Computed values

## wurtzite ZnO with Li on 4.17% of the cation sites and compensating vacancies on 2.08% of the O sites, stress-free, one quasi-random Zn46Li2O47 cell
r2SCAN+rVV10 results
remark: this method missed its lab check
εxx^∞ (x ⊥ c): 4.32
optical dielectric constant along the c-axis: 4.36

## Na/In co-substituted wurtzite ZnO with cation-site fractions of 25% Na and 25% In, zero external stress, random alloy modelled by one Zn24Na12In12O48 SQS
r2SCAN+rVV10 results
remark: this method missed its lab check
εxx^∞ (x ⊥ c): 4.36
optical dielectric constant along the c-axis: 4.45

## wurtzite-structure GaN with 33.3% of its cation sites occupied by Nd, zero external stress, random alloy modelled by one Ga32Nd16N48 SQS
r2SCAN results
remark: the same calculation in r2SCAN+rVV10 missed its lab check
εxx^∞ (x ⊥ c): 6.61
optical dielectric constant along the c-axis: 6.58

## wurtzite ZnO with Ce on 4.17% of the cation sites and compensating vacancies on 4.17% of the cation sites, stress-free, one quasi-random Zn44Ce2O48 cell
HSE06 results
remark: the same calculation in r2SCAN+rVV10 missed its lab check
εxx^∞ (x ⊥ c): 3.76
optical dielectric constant along the c-axis: 3.86

## wurtzite ZnO with cerium substituted on 2.08% of cation sites and a compensating cation-vacancy concentration of 2.08% of cation sites, zero external stress, random alloy modelled by one Zn46CeO48 SQS
HSE06 results
remark: the same calculation in r2SCAN+rVV10 missed its lab check
εxx^∞ (x ⊥ c): 3.75
optical dielectric constant along the c-axis: 3.83